First-principles data

rhombohedral HfGeO3 (No. 148) was studied in HSE06+D3, where its net magnetization equals 0.00 μB/atom.